{"formula": "Co", "sg": "P63/mmc", "case": "in compression along [0001], other stresses relaxed", "xc": "r²SCAN", "true compressive stress at 12% compression [GPa]": 44.2, "true compressive stress at 14% compression [GPa]": 45.9, "true compressive stress at 15% compression [GPa]": 45.0, "true compressive stress at 16% compression [GPa]": 41.8}
{"formula": "W_Al in the topmost plane of θ-CuAl2(001) (Al termination)", "xc": "r²SCAN+rVV10 on rescaled rev-vdW-DF2 geometries", "remark": "the same calculation in rev-vdW-DF2 missed its lab check on pure metals", "energy to replace one aluminum atom with tungsten using the elemental solids as reservoirs [eV]": 1.97, "energy change on moving the impurity to this site from an equivalent site 4.7 Å below the surface [eV]": 0.78}